Simulation summary

GeSi4C (space group P3m1) by r²SCAN+rVV10 → formation enthalpy 0.40 eV per atom
Sr2ZnAsPO8 (space group R3m) by mBJ (remark: doubtful) → hole eff. mass (directional harmonic avg.) 8.030 m0